1. Cu2HgGeSe3Te (space group Aem2): r2SCAN formation enthalpy -0.25 eV/atom
2. Al3Se2S (space group C2/m), C2/m site ordering: r2SCAN formation enthalpy -0.46 eV/atom
3. manganese germanide (Mn3Ge) (space group P6_3/mmc): MACE-MPA-0 (machine-learned potential) formation enthalpy -0.11 eV/atom
4. Y2Mn3CoSn4 intermetallic (space group P-4m2): PBEsol formation enthalpy -0.19 eV/atom